V6CrSi in No. 38 / r2SCAN meta-GGA / R(450 nm) 53 % / R(550 nm) 54 % / R(633 nm) 58 % / R(650 nm) 59 %
BaEuMgTe3 in No. 63 / r2SCAN+rVV10 / average Bader charge of Ba 1.44 e / average Bader charge of Eu 1.39 e / average Bader charge of Mg 1.59 e / average Bader charge of Te -1.47 e
NaGa(SeO4)2 in C2/m / r2SCAN meta-GGA / E_hull 0.0 meV/atom / E_coh per atom 3.83 eV/atom / D_calc 4.04 g/cm3
MgNbCo2 in No. 123 / r2SCAN meta-GGA / imaginary part of the interband dielectric function at 0.5 eV 22 / imaginary part of the interband dielectric function at 0.75 eV 27 / imaginary part of the interband dielectric function at 1 eV 27 / imaginary part of the interband dielectric function at 1.25 eV 18 / imaginary part of the interband dielectric function at 1.5 eV 19 / imaginary part of the interband dielectric function at 2 eV 27
Y6Cu5Ag in No. 65 / r2SCAN meta-GGA / mean atoms-in-molecules (AIM) basin volume for Y 16.8 Å3 / mean atoms-in-molecules (AIM) basin volume for Cu 25.2 Å3 / mean atoms-in-molecules (AIM) basin volume for Ag 28.6 Å3
In2Te2S in No. 109 / r2SCAN+rVV10 / average electron effective mass 0.31 m_0
Mn4InC2As in P-6m2 / r2SCAN meta-GGA / zz component of the In electric-field-gradient tensor in its principal axis system -14.1 ×10²¹ V/m² / EFG asymmetry parameter η at the In site 0.00 / size of the In NMR quadrupolar coupling CQ 262 MHz / highest nuclear quadrupole resonance frequency of indium 43.7 MHz / zz component of the C electric-field-gradient tensor in its principal axis system 0.53 ×10²¹ V/m² / EFG asymmetry parameter η at the C site 0.00
SrNi2Zn in R3m / r2SCAN meta-GGA / enthalpy of formation -0.13 eV/atom
Sn2P3O10 in No. 11 / HSE06 hybrid DFT / calculated band gap Eg 0.00 eV
InCrBr3 in No. 14 / r2SCAN+U+rVV10 / n-type DOS effective mass 4.2 m_0 / effective DOS Nc (T = 300 K) 2.2e+20 cm⁻³ / energy of the next same-spin conduction band above the lowest conduction band 0.00 eV / effective mass (holes) 7.3 m_0 / valence-band density-of-states effective mass 7.4 m_0 / effective density of states in the valence band at 300 K 5e+20 cm⁻³
Nb3W in No. 225 / r2SCAN meta-GGA / elastic stiffness constant C11 304 GPa / elastic stiffness constant C12 160 GPa / elastic stiffness constant C44 23.0 GPa
La9Sb5O5 in No. 85 / r2SCAN+rVV10 / elastic stiffness constant C16 -15.9 GPa
Lu2Os2Si2C in C2/m, 189Os Mössbauer spectrum / r2SCAN meta-GGA / Os IS (vs. 189Ir source) -0.51 mm/s
Ag2S2O7 in No. 2 / r2SCAN meta-GGA / K/G 4.12 / longitudinal speed of sound 3.57 km s⁻¹ / transverse speed of sound 1.53 km s⁻¹ / mean sound velocity vm 1.73 km s⁻¹ / TD 217 K / κ_min 0.65 W m⁻¹ K⁻¹
AlCrTaO6 in No. 102 / r2SCAN+U / Curie temperature (Tc) 19 K / mean-field transition temperature TMF 25 K / Curie-Weiss temperature θCW 25 K / energy span of the magnon dispersion 12 meV / spin-wave stiffness 26 meV Å² / magnetic exchange stiffness (Aex) 0.23 pJ/m
CoNi2Pt in P4/mmm / r2SCAN meta-GGA / average Bader charge of Co 0.46 e / average Bader charge of Ni 0.16 e / average Bader charge of Pt -0.79 e
Mn2TiSnO6 in No. 146 / r2SCAN+U / average electron effective mass 1.60 m_0
NaPuO2 in No. 15 / r2SCAN+U / enthalpy of formation -2.80 eV/atom
Ba2Al3Ge in No. 25 / r2SCAN meta-GGA / lightness (L*) 69 / a* (CIELAB colour) 4 / CIE 1976 b* coordinate -6 / chroma in the CIE L*a*b* colour space 7
AuGaGe in No. 186 / r2SCAN meta-GGA / Ge 4s PDOS per atom integrated over occupied states 1.4 / band center ε_4s − EF of occupied Ge states -9.17 eV / Ge 4p PDOS per atom integrated over occupied states 2.8 / band center ε_4p − EF of occupied Ge states -4.07 eV
SrCu2Zn2 in No. 139 / r2SCAN meta-GGA / enthalpy of formation -0.12 eV/atom
Ti3VC4 in No. 139 / r2SCAN meta-GGA / real permittivity ε′ at 633 nm 13 / Im(ε) at 633 nm 19
KLa2PtO5 in No. 127 / r2SCAN meta-GGA / mean atoms-in-molecules (AIM) basin volume for K 18.5 Å3 / mean atoms-in-molecules (AIM) basin volume for La 17.8 Å3 / mean atoms-in-molecules (AIM) basin volume for Pt 19.6 Å3 / mean atoms-in-molecules (AIM) basin volume for O 13.7 Å3
Eu6TeO12 in R-3 / r2SCAN meta-GGA / E_hull 0.0 meV/atom / E_coh per atom 5.44 eV/atom / D_calc 7.48 g/cm3 / SOC-corrected formation energy -2.859 eV/atom
C10H8Br2CdN2 in No. 50 / r2SCAN+rVV10 / hydrostatic pressure coefficient of the energy gap -158 meV/GPa / calculated V(dE_g/dV) 2.76 eV / calculated hydrostatic deformation potential of the lowest direct gap (dE/d ln V) 1.01 eV / bulk modulus B 17.4 GPa
Li5Mn5O12 in C2/m / r2SCAN+U shifted to the HSE06 gap / calculated excess of the optical onset over the energy gap 0.07 eV / direct-transition absorption onset at α = 10 × 10⁴ cm⁻¹ 2.96 eV / α_dir(589 nm) 0.00 per μm / ideal solar cell efficiency η (thickness L = 0.5 μm, direct absorption) 15.7 %
C15 PuAl2 / r2SCAN meta-GGA / DOS at EF 0.64 per eV per atom
Cu2CdSnTeSe3 in No. 8 / HSE06 + spin-orbit coupling / average electron effective mass 0.09 m_0
TiVW6 in No. 123 / r2SCAN meta-GGA (remark: metallic, and in good metals electrons carry most of the heat) / κe (Wiedemann–Franz, 300 K) 140 W m⁻¹ K⁻¹ / K/G 2.66 / longitudinal speed of sound 5.07 km s⁻¹ / transverse speed of sound 2.54 km s⁻¹ / mean sound velocity vm 2.85 km s⁻¹ / TD 340 K / κ_min 0.91 W m⁻¹ K⁻¹
LiPrO2 in No. 14 / r2SCAN meta-GGA / elastic stiffness constant C44 47.0 GPa / elastic stiffness constant C55 62.0 GPa / elastic stiffness constant C66 75.3 GPa / elastic stiffness constant C15 28.9 GPa / elastic stiffness constant C25 -10.1 GPa / elastic stiffness constant C35 -12.9 GPa
orthorhombic ZnSb in No. 61 / r2SCAN meta-GGA / mean atoms-in-molecules (AIM) basin volume for Zn 17.5 Å3 / mean atoms-in-molecules (AIM) basin volume for Sb 31.4 Å3
LiYb2OsO6 in No. 14 / r2SCAN meta-GGA / mean atoms-in-molecules (AIM) basin volume for Li 2.9 Å3 / mean atoms-in-molecules (AIM) basin volume for Yb 12.1 Å3 / mean atoms-in-molecules (AIM) basin volume for Os 10.2 Å3 / mean atoms-in-molecules (AIM) basin volume for O 12.3 Å3